Calculated properties

compound & case & theory & remark & result \\
\hline
amorphous ternary oxide containing gallium and zinc in a mole ratio of 1 to 5 & Zn atom (bonded to 4 O at 1.92 to 2.02 Å), defect-free, quenched sample 7 & LAK on r2SCAN geometries & such values missed their lab check; a learned potential made the glass & C_Q(⁶⁷Zn) 26.0 MHz \\
amorphous ternary oxide containing gallium and zinc in a mole ratio of 2 to 1 & Zn atom (bonded to 3 O; to 4 O without the defect; 2.36 Å from the defect) at interstitial H (charge -1; as H on metal; nearest metals Ga at 1.5 Å, Zn at 2.4 Å, Ga at 2.5 Å, Ga at 2.9 Å and Ga at 3.3 Å) & r2SCAN & such values missed their lab check; a learned potential made the glass; usually not the lowest form at this charge & C_Q(⁶⁷Zn) 55.8 MHz; asymmetry parameter η of the electric field gradient tensor 0.23 \\